Calculations on a lone Ru adatom at an A step (square microfacet) of Ru(0001), with Cu at every third step-edge site with RPBE (remark: the same calculation in r2SCAN+rVV10 missed its lab check on metal adatoms; the added element's arrangement is assumed) yield an adsorption energy at the step's foot, from the free atom (negative if bound) of -5.704 eV. With DFT-PBEsol, we obtain for a cobalt-on-ruthenium substitution (CoRu) in B2 AlRu (remark: not checked against measurements) an isotropic principal value of the elastic dipole (positive if it expands the crystal) of -4.4 eV. With LAK, we obtain for η2-AlCu (remark: not checked against measurements) a ballistic conductance per area (across the (111) plane) of 0.627 ×10¹⁵ S/m² and a ballistic conductance per area (mean over all planes) of 0.608 ×10¹⁵ S/m². With HISS, we obtain for a Si vacancy near the interface of SiO2 on Si(001) under 1.5% biaxial tension (7.6 Å deep on the Si side of interface 1, 4 Si bonds at the site) (remark: one site in one model; one charge is only metastable; the same calculation in HSE06 missed its lab check) a transition level above valence band of Si (+2/+1) of -0.25 eV. Calculations on the reaction C4H10O3P* + H2O → BuPO3H2 + OH* at a full inhibitor layer of butylphosphonic acid (bound by BuPO3H2 → PC4H10O3* + ½ H2; 5.4 per nm²) on bare copper(111) (at a gas pressure of 10 Pa, in a 1.48 nm² simulation cell) with transition-state theory on rev-vdW-DF2//r2SCAN+rVV10 (remark: r2SCAN+rVV10 missed its lab check on layers' densities and losses; includes a rearrangement of the surface; other bonds change too) yield a log10 of the net rate per site in s⁻¹, ignoring competing reactions (150 °C) of -8.6, a log10 of the net rate per site in s⁻¹, ignoring competing reactions (250 °C) of -6.1, a log10 of the net rate per site in s⁻¹, ignoring competing reactions (350 °C) of -4.9 and a log10 of the net rate per site in s⁻¹, ignoring competing reactions (450 °C) of -4.1. With PBE0-D3(BJ)//ωB97X-D3(BJ), we obtain for electron ionization of gaseous Ge(SiCl3)Cl3 with neutral loss of GeCl3 to leave SiCl3⁺ and 2 free electrons (remark: not checked against measurements) a thermochemical threshold energy at 0 K of 10.78 eV. With PBE0-D3(BJ), we obtain for gaseous W(OiPr)5 a dipole moment of 1.29 D, a HOMO energy of -4.53 eV, a calculated HOMO-LUMO gap of 3.35 eV, a zero-point energy of 1290.0 kJ/mol, a standard entropy at 298 K of 799 J/(mol K) and a harmonic wavenumber of the strongest infrared band of 999 cm-1. Calculations on the reaction Ga* + 3 F* + C2H6(g) → Ga vacancy + GaF2(C2H5)(g) + HF(g) at a top Ga atom (originally bonded to 5 F) on fivefold site of GaF3(01-12) (in-plane supercell area: 2.01 nm2) with r2SCAN+rVV10 (remark: this method missed its lab check on which materials etch) yield an overall reaction energy per atom removed of 5.35 eV. Calculations on the reaction Mo(C6H6)2 → C12H11Mo* + H* (by C-H scission, on the surface's metal atoms) at a full inhibitor layer of acetylacetone (enol) (bound by Hacac → C5H7O2* + ½ H2; 3.4 per nm²) on bare TiN(100) (1.78 nm² cell) with optB88-vdW//r2SCAN+rVV10 (remark: not checked against measurements; from a constrained structure, not a true saddle; its electronic state is in doubt) yield an activation barrier (from the adsorbed state) of 5.36 eV. With rev-vdW-DF2, we obtain for the reaction OSiO* → SiO* + O* on Al/Rh-terminated RhAl(110) (remark: not checked against measurements) a reaction energy (each species adsorbed separately) of 0.43 eV. With HSE06 ΔSCF on r2SCAN+rVV10 geometries, we obtain for an N atom (in C6H18N3Zr; bonded to 2 C and Zr) of reacted Zr(NMe2)4 (split into C6H18N3Zr (on O and Zr) and C2H6N (on Zr)) on clean monoclinic ZrO2(-111) surface (at a coverage of 0.75/nm²) (remark: its lab check passed, but had no case like this; other products may be lower) a core-level N 1s binding energy (from the vacuum level of the adsorbate-free surface, calibrated to one measured line) of 402.86 eV. Calculations on the ligand transfer O* + SOCl2 → O-SOCl* + Cl*, which hands Cl to a top Ti atom (originally bonded to 5 O) on bare rutile TiO2(110) (1.15 nm² cell) with rev-vdW-DF2//r2SCAN+rVV10 (remark: not checked against measurements; sensitive to the slab's thickness) yield an activation barrier (from the adsorbed state) of 0.20 eV, a transition-state energy (relative to the separated reactants) of -0.64 eV, a reverse barrier of 1.08 eV and an overall barrier (largest rise from any state to a later one) of 0.20 eV.